Calculated properties

pair of neutral Be and Br atoms in vacuum, lowest electronic state found, relative to the separate atoms by scalar-relativistic PBE0 (remark: not checked against measurements) → interaction energy (0.8 Å apart) 76.96 eV, interaction energy (0.9 Å apart) 50.74 eV, interaction energy (1 Å apart) 32.89 eV, interaction energy (1.1 Å apart) 20.40 eV, interaction energy (1.2 Å apart) 11.77 eV, interaction energy (1.3 Å apart) 5.917 eV
a-InGaZnO4 (cooling rate 270 K/ps), H atom (neighbours Zn at 1.62 Å (which has 3 O), Zn at 1.72 Å (4 O); nearest O at 2.89 and 3.06 Å) at an O vacancy holding two H (charge +2; as one H on metal and a hydroxyl; the missing O was bonded to 3 Zn; nearest metals Zn at 1.8 Å, Zn at 2.2 Å, Zn at 2.5 Å, Zn at 3.2 Å and In at 3.7 Å) by LAK on r²SCAN geometries (remark: such values missed their lab check, which had only other elements; a learned potential made the glass) → quadrupole coupling C_Q of ²H 0.065 MHz, field-gradient asymmetry η 0.46
2,2,6,6-tetramethyl-3,5-heptanedione (enol) adsorbed on β-Si3N4(0001) with 6.0 NH2 and 6.0 NH per nm², coverage 0.67 per nm², intact by r²SCAN+rVV10 → net Bader charge on the adsorbate -0.01 e, vacuum level shift on adsorption -0.07 eV
aqueous-phase silicon–germanium bond oxidation of Si(GeH3)(OH)2-GeH3 (a model cluster for SiGe) with H2O2 as the oxidizing agent and H3O⁺ present, 3 further explicit waters, etchant at 1 mol/L, its parts already together, multistep oxidation by ωB97M-V/SMD//B3LYP-D4 (remark: this method missed its lab check; ωB97M-V's barriers for Ge and SiGe are far above those from measured etch rates) → gas-phase electronic part of the Gibbs energy barrier at 25 °C -44.3 kJ/mol, continuum solvation part of the Gibbs energy barrier at 25 °C 68.6 kJ/mol, zero-point part of the Gibbs energy barrier at 25 °C 0.1 kJ/mol, thermal enthalpy part of the Gibbs energy barrier at 25 °C -1.4 kJ/mol, entropic (-TΔS) part of the Gibbs energy barrier at 25 °C 56.8 kJ/mol
wurtzite-structure GaN with 50% of its cation sites occupied by Sc, (0001) film at -2% biaxial strain, one quasi-random Ga24Sc24N48 cell, uniform polarization reversal through the layered hexagonal structure by HSE06 on r²SCAN+rVV10 geometries → theoretical band gap (at the transition state) 2.69 eV
lanthanum on hafnium's site in a stack of monoclinic HfO2(010) sandwiched between TiN(001) electrodes, 4.5 Å from the electrode's outer plane at interface 1, in the monoclinic HfO2, at a site bonded to 6 O, 9.4×10¹³ per cm² by r²SCAN (remark: one site in one model; the defect moves or rebonds away from this site; includes a wider rearrangement of the stack; not checked against measurements) → formation energy at the electrode's Fermi level (against double hcp La and hcp Hf) -1.61 eV
Si2N2O in Cmc21, vacancy of O next to a vacancy of Si, charge -1, spin 1/2, about C1 symmetry, nucleus: Si with 3 N at 1.63 to 1.78 Å and 1 O at 1.67 Å, 4.45 Å from the atom with the most spin by DD-PBE0 on HSE06 geometries (remark: the isotropic part lacks core polarization) → isotropic ²⁹Si hyperfine coupling a -7.86 MHz, axial ²⁹Si hyperfine coupling b (A∥ = a + 2b) -1.05 MHz
an isolated pair of neutral N and Sc atoms, lowest electronic state found, classical scattering by the repulsive part of the potential, by centre-of-mass energy by scalar-relativistic ωB97M-V (remark: not checked against measurements; the basis may hold a barely bound electron too tightly) → momentum-transfer cross section (at 300 eV) 1.17 Å², momentum-transfer cross section (at 1000 eV) 0.521 Å², momentum-transfer cross section (at 3000 eV) 0.207 Å²
Cu in Fm-3m, Mo on Cu's site at the top of the slip by 1/6[11-2] on (111) by RPBE on r²SCAN geometries (remark: not checked against measurements) → segregation energy (on the site nearest the fault plane, negative if bound) 0.013 eV, segregation energy (on the lowest site near the fault, negative if bound) -0.005 eV
layered hexagonal AlN constrained to remain unbuckled with La/(total cations) = 8.33% and the dopants filling entire cation rows along the c direction, stress-free, Al44La4N48 cell by LDA (remark: the same calculation in HSE06 missed its lab check) → theoretical band gap (counting any defect levels) 2.12 eV
baddeleyite (ZrO2), Al_Zr center, net spin 1 μB at charge 0 and 0 μB at charge -1 by HSE (remark: the same atoms are lower as another defect; such values missed their lab check) → effective phonon energy (charge 0, along the 0/-1 configuration coordinate) 35 meV, relaxation energy (charge -1, from the geometry of charge 0) 1.43 eV, Huang Rhys factor (charge -1, from the geometry of charge 0) 34, effective phonon energy (charge -1, along the 0/-1 configuration coordinate) 38 meV, emission width at 0 K (electron capture at charge 0) 0.58 eV
the gas-phase dissociative ionization e⁻ + SeOBr2 → SeBr2⁺ + O + 2 e⁻ by PBE0-D3(BJ)//ωB97X-D3(BJ) (remark: not checked against measurements) → thermochemical threshold energy at 0 K 12.34 eV
amorphous InGaZnO_x (In/Ga/Zn molar ratio 1/1/2), H atom (neighbours Zn at 1.68 Å (which has 4 O), In at 2.05 Å (5 O); nearest O at 2.50 and 2.56 Å) at interstitial H (charge -1; as H on metal; nearest metals Zn at 1.7 Å, In at 2.1 Å, Zn at 2.3 Å, Ga at 2.6 Å and In at 3.2 Å) by HSE06 on r²SCAN geometries (remark: such values missed their lab check, which had only other elements; a learned potential made the glass; usually not the lowest form at this charge) → quadrupole coupling C_Q of ²H 0.056 MHz, field-gradient asymmetry η 0.09
gas-phase dissociative ionization e⁻ + Ti(NEtMe)3 → Ti(NEtMe)2⁺ (rearranged) + NEtMe + 2 e⁻ by B2GP-PLYP-D3(BJ)//ωB97X-D3(BJ) (remark: not checked against measurements) → thermochemical threshold energy at 0 K 8.77 eV
Al(C2H5)I* fragmentation step giving AlI* + C2H5* on an Al3Sc(111) slab with an Al/Sc mixed termination by optB88-vdW//rev-vdW-DF2 (remark: the same calculation in rev-vdW-DF2 missed its lab check) → activation barrier from the adsorbed reactant 1.17 eV
a regular Ga-O bond near the interface of amorphous HfO2 on amorphous InGaZnO4, 1.4 Å into the amorphous InGaZnO4 from interface 1, total charge 0, reaction: among the atoms of Ga-O + H2, a step that breaks Ga-H, Ga-H and O-H and forms Ga-H, Ga-H and O-H by RPBE + transition-state theory with a kT/h prefactor (remark: one path at one site in one model; a more direct path may be much lower; not checked against measurements) → log10 of the zero-point-corrected forward rate per second (at 125 °C) 3.5, log10 of the zero-point-corrected forward rate per second (at 400 °C) 7.6, log10 of the zero-point-corrected reverse rate per second (at 125 °C) -1.8, log10 of the zero-point-corrected reverse rate per second (at 400 °C) 4.4
hydroxylated MgO(111), with 13.1 bridging OH per nm², surface Mg atom (bonded to 5 O, and to O of the adsorbate; 1.1 Å below the adsorbate-free surface's top heavy atom; one of 3 alike) beside the adsorbed product of the step OH* + MeSO3H → O3SMe* + H2O, coverage 1.09 per nm² by HSE06 ΔSCF on r²SCAN+rVV10 geometries (remark: its lab check passed, but had no case like this; the product may have lower forms) → core-level Mg 2p3/2 binding-energy shift (relative to the substrate's own line) 0.30 eV
HfO2 in Pca2_1, orthorhombic, Sr_Hf center by r²SCAN with HSE06 band edges (remark: a further charge may be stable) → lowest stable charge -2 e
GaAs, Zr_Ga center, with the pure elements as reservoirs by rev-vdW-DF2 with HSE06 band edges (remark: not checked against measurements) → formation energy with Fermi level in mid gap 0.77 eV, most stable charge with Fermi level in mid gap 1 e
oxidation by aqueous H2O2 of the Si–Si bond in silicon modeled as a SiH2(OH)–SiH2F cluster, 3 further explicit waters, etchant at 1 mol/L, an alternative to the lowest path found, multistep oxidation by PBE0-D3(BJ)/SMD//B3LYP-D4 (remark: this method missed its lab check) → Gibbs energy barrier at 25 °C (largest rise from the reactants or any minimum reached first) 79.8 kJ/mol
ZnCl2 bulk in Pna21, etch reaction ZnCl2(s) + 2 PMe3(g) → ZnCl2(PMe3)2(g) by r²SCAN+rVV10 → overall reaction energy per atom removed -0.65 eV
F interstitial in 4:1:1 (In:Ga:Zn) amorphous In-Ga-Zn oxide, at a site where it rests at charge -1 as a fluoride ion, with F bonded to Zn at 2.00 Å, Ga at 2.04 Å, Fermi level at the conduction band minimum, against ½F2 by DD-PBE0 (remark: a learned potential made the glass; not checked against measurements; one site in one model) → formation energy (charge -1) -3.11 eV
the reaction CH2CH* → C2H2* + H* on Al-terminated RuAl(100) by harmonic transition-state theory on optB88-vdW//rev-vdW-DF2 (remark: the same calculation in rev-vdW-DF2 missed its lab check on barriers) → log10 of the forward rate constant in s⁻¹ (200 °C) 1.9, log10 of the forward rate constant in s⁻¹ (300 °C) 3.6, log10 of the forward rate constant in s⁻¹ (400 °C) 4.8, log10 of the backward rate constant in s⁻¹ (300 °C, per site at unit coverages) 6.1
gas-phase reaction GeMe4 → GeMe3 + Me by a collision-limit estimate on PBE0-D3(BJ) (remark: not checked against measurements) → log10 of an upper bound on the high-pressure rate constant in s⁻¹ (200 °C) -17.2, log10 of an upper bound on the high-pressure rate constant in s⁻¹ (300 °C) -10.9, log10 of an upper bound on the high-pressure rate constant in s⁻¹ (400 °C) -6.5
Si(100)-(2×1) slab fully Cl-capped at the dimers, one Cl per dimer atom, etch step (*Si)SiCl3 + HCl(g) → *SiH + SiCl4(g) (HCl breaking the last Si-Si back bond; once the site has reacted with 2 HCl), 1.18 nm² cell by RPBE//r²SCAN+rVV10 (remark: not checked against measurements; includes the strain of a crowded layer) → adsorption energy before reaction (negative if bound) 0.08 eV
SiH2 adsorbate on (021)-oriented C49 TiSi2 terminated by its Si plane (lattice constants a < c < b) by optB88-vdW//rev-vdW-DF2 (remark: the same calculation in rev-vdW-DF2 missed its lab check) → formation energy (against SiH4(g) and H2(g)) -0.46 eV
layered hexagonal AlN doped with 16.7 cat% B, held flat, clamped to the wurtzite phase's (0001) plane at -3% biaxial strain, one quasi-random Al40B8N48 cell by HSE06 on r²SCAN+rVV10 geometries (remark: not checked against measurements) → highest filled level relative to the wurtzite film's (aligned at the anions) 0.37 eV, lowest empty level relative to the wurtzite film's (aligned at the anions) -0.85 eV
gaseous ethylbenzene (PhEt), C atom (bonded to 2 H and 2 C), isolated molecule by PBEsol ΔSCF on r²SCAN+rVV10 geometries → core-level C 1s binding energy (from the vacuum level, calibrated to one measured line) 290.66 eV, core-level C 1s binding-energy shift (relative to C bonded to 4 H in gaseous CH4) -0.18 eV
surface-bound WI4 on silicon-terminated tetragonal WSi2(112) by RPBE//rev-vdW-DF2 (remark: the same calculation in rev-vdW-DF2 missed its lab check on binding energies; the surface itself rearranges; some starts fell apart, so it may be short-lived) → harmonic free energy of adsorption at 10 Pa (200 °C) -0.48 eV, harmonic free energy of adsorption at 10 Pa (300 °C) -0.19 eV, harmonic free energy of adsorption at 10 Pa (400 °C) 0.10 eV
RuH2(PF3)4* on Ru(0001) by r²SCAN+rVV10//rev-vdW-DF2 (remark: the same calculation in rev-vdW-DF2 missed its lab check; an adsorbed state has a lower form, perhaps behind a barrier; some starts fell apart, so it may be short-lived) → adsorption energy (negative if bound) -1.07 eV, formation energy (against Ru(s), HF(g), PH3(g) and H2(g)) -9.84 eV
bare TiN(100), surface Ti atom (bonded to 5 N, and to F of the adsorbate; 0.1 Å above the adsorbate-free surface's top heavy atom; one of 4 alike) beside reacted SF6 (split into F2S (with no bond to the surface) and 4 × F (on Ti)), coverage 0.86 per nm² by RPBE ΔSCF on r²SCAN+rVV10 geometries (remark: its lab check passed, but had no case like this; its calibration, in a metal, may not carry over; other products may be lower) → core-level Ti 2p3/2 binding energy (from the Fermi level, calibrated to one measured line) 455.58 eV
pair of neutral As and Hf atoms in vacuum, lowest electronic state found, relative to the separate atoms by scalar-relativistic MP2 (remark: not checked against measurements; lacks spin-orbit coupling, which matters here; less sure, as one determinant describes the pair poorly) → interaction energy (1.3 Å apart) 46.88 eV, interaction energy (2.2 Å apart) -3.156 eV